Simulation summary

Crystal & Space group & Case & Method & Remark & D(E) averaged from about 0.4 eV below to about 0.4 eV above E$_F$ [states/eV per atom] \\
\hline
CsHg$_2$ & Fd-3m & Sn replacing Hg (Sn$_{Hg}$), 6.25% Sn-doped & SCAN & doubtful & 0.635 \\